## the first transition state in the aqueous cleavage of the Mo-O bond of MoO2(OH)-OMoO2OH (a cluster model of MoO3) by H3PO4, no further explicit waters, etchant at 1 mol/L, a path on which the metal first binds the new group; at this point: Mo-O forms
ωB97M-V/SMD//B3LYP-D4 results
WBI(Mo–O_leaving): 0.76
IAO atomic charge at the Mo centre: 1.96 e
IAO atomic charge on the departing O atom: -0.79 e
Mo-O WBO (bond being formed): 0.05